| formula | symmetry | system | theory | remark | formation energy [eV per atom] |
|---|---|---|---|---|---|
| NbCoNi4 | F-43m | - | PBEsol | - | -0.15 |
| ordered SrNiCuSi₀.₅Ge₀.₅ | P3m1, No. 156 | superlattice, 2/2 stacking | PBEsol | - | -0.39 |
| TaVPd | P4mm, No. 99 | superlattice, 1/1 stacking | AM05 | doubtful: it includes the strain energy of another functional's geometry | -0.20 |
| Ag4SiGeS2Te4 | Cm | 2 + 2 superlattice | MS-B86bl | doubtful: it includes the strain energy of another functional's geometry | -0.07 |
| Mg₂Pd₃Au₃ | Pmm2, No. 25 | superlattice, 1/1 stacking | PET-OMat-S (machine-learned potential) | - | -0.49 |
| Zr₂Al | Cmcm, No. 63 | - | r2SCAN-L | doubtful: it includes the strain energy of another functional's geometry | -0.30 |
| Rh₃Ir | I4/mmm, No. 139 | - | LDA | doubtful: it includes the strain energy of another functional's geometry | 0.00 |
| Sc₃Ru₂Co | P4/mmm, No. 123 | - | MACE-MPA-0 (machine-learned potential) | - | -0.49 |